Cu<sub>2</sub>SiP<sub>2</sub> (I-42d, no. 122); PET-OMAD-S (machine-learned potential); elastic constant C44: 28.13 GPa; Poisson's ratio (Hill average): 0.357; longitudinal speed of sound in a polycrystal: 5.852 km/s; transverse speed of sound in a polycrystal: 2.756 km/s; elastic Debye temperature: 371.4 K
GdMoO4 (I41/amd); MACE-MPA-0 (machine-learned potential); elastic constant C44: 30.50 GPa; Poisson's ratio (Hill average): 0.380; longitudinal speed of sound in a polycrystal: 5.142 km/s; transverse speed of sound in a polycrystal: 2.260 km/s; elastic Debye temperature: 304.7 K
V4Mo3Co (P4/mmm); PET-OMat-S (machine-learned potential); elastic constant C44: 39.99 GPa; Poisson's ratio (Hill average): 0.373; longitudinal speed of sound in a polycrystal: 5.911 km/s; transverse speed of sound in a polycrystal: 2.663 km/s; elastic Debye temperature: 371.6 K
Ag12Al5Sn (P-62m); MACE-MPA-0 (machine-learned potential); elastic constant C44: 21.29 GPa; Poisson's ratio (Hill average): 0.352; longitudinal speed of sound in a polycrystal: 3.821 km/s; transverse speed of sound in a polycrystal: 1.824 km/s; elastic Debye temperature: 235.5 K
CsRbCa2Sb2 (P4mm); PET-OMat-S (machine-learned potential); elastic constant C44: 5.89 GPa; Poisson's ratio (Hill average): 0.280; longitudinal speed of sound in a polycrystal: 2.877 km/s; transverse speed of sound in a polycrystal: 1.592 km/s; elastic Debye temperature: 150.7 K
Cd3Be2Te5 (R3m); SevenNet-l3i5 (machine-learned potential); elastic constant C44: 13.05 GPa; Poisson's ratio (Hill average): 0.335; longitudinal speed of sound in a polycrystal: 3.313 km/s; transverse speed of sound in a polycrystal: 1.649 km/s; elastic Debye temperature: 175.5 K
Ta<sub>2</sub>Zn<sub>2</sub>C (R-3m, no. 166); SevenNet-l3i5 (machine-learned potential); elastic constant C44: 27.98 GPa; Poisson's ratio (Hill average): 0.363; longitudinal speed of sound in a polycrystal: 3.986 km/s; transverse speed of sound in a polycrystal: 1.851 km/s; elastic Debye temperature: 252.2 K
Ca2MgPd4Al3 (P-4m2); MACE-MPA-0 (machine-learned potential); elastic constant C44: 23.29 GPa; Poisson's ratio (Hill average): 0.370; longitudinal speed of sound in a polycrystal: 4.325 km/s; transverse speed of sound in a polycrystal: 1.963 km/s; elastic Debye temperature: 244.0 K
InGa3Sb2As2 (R3m), at 8 GPa; PET-OMAD-S (machine-learned potential); elastic constant C44: 21.04 GPa; Poisson's ratio (Hill average): 0.366; longitudinal speed of sound in a polycrystal: 4.466 km/s; transverse speed of sound in a polycrystal: 2.052 km/s; elastic Debye temperature: 238.6 K
Ga<sub>5</sub>N<sub>4</sub>P (I-4m2, no. 119); MACE-MPA-0 (machine-learned potential); elastic constant C44: 72.40 GPa; Poisson's ratio (Hill average): 0.271; Vickers hardness (empirical estimate): 9.093 GPa; longitudinal speed of sound in a polycrystal: 5.920 km/s; transverse speed of sound in a polycrystal: 3.320 km/s; elastic Debye temperature: 465.0 K
Hf<sub>3</sub>Zr<sub>3</sub>PtSb<sub>2</sub> (P-62m, no. 189); PET-MAD-S 1.6 (machine-learned potential); elastic constant C44: 64.89 GPa; Poisson's ratio (Hill average): 0.295; longitudinal speed of sound in a polycrystal: 4.198 km/s; transverse speed of sound in a polycrystal: 2.265 km/s; elastic Debye temperature: 269.8 K
Mg<sub>3</sub>Hg<sub>3</sub>S<sub>4</sub>Se<sub>2</sub> (P3m1, no. 156); PET-OMAD-S (machine-learned potential); elastic constant C44: 12.01 GPa; Poisson's ratio (Hill average): 0.378; longitudinal speed of sound in a polycrystal: 3.675 km/s; transverse speed of sound in a polycrystal: 1.630 km/s; elastic Debye temperature: 187.1 K
In<sub>6</sub>N<sub>4</sub>PAs (P3m1, no. 156); GGA-PBEsol; elastic constant C44: 29.68 GPa; Poisson's ratio (Hill average): 0.337; Vickers hardness (empirical estimate): 5.243 GPa; longitudinal speed of sound in a polycrystal: 4.740 km/s; transverse speed of sound in a polycrystal: 2.349 km/s; elastic Debye temperature: 295.7 K
Ag<sub>8</sub>Ni (I4/mmm, no. 139); EAM (force field); elastic constant C44: 53.03 GPa; Poisson's ratio (Hill average): 0.358; longitudinal speed of sound in a polycrystal: 3.926 km/s; transverse speed of sound in a polycrystal: 1.848 km/s; elastic Debye temperature: 243.0 K
ZnAlAsSe (R3m, no. 160); PET-OMat-S (machine-learned potential); elastic constant C44: 30.73 GPa; Poisson's ratio (Hill average): 0.260; longitudinal speed of sound in a polycrystal: 4.939 km/s; transverse speed of sound in a polycrystal: 2.813 km/s; elastic Debye temperature: 324.7 K
Zn<sub>5</sub>S<sub>4</sub>Te (I-4, no. 82); Stillinger-Weber (force field); elastic constant C44: 34.18 GPa; Poisson's ratio (Hill average): 0.329; longitudinal speed of sound in a polycrystal: 5.122 km/s; transverse speed of sound in a polycrystal: 2.585 km/s; elastic Debye temperature: 309.8 K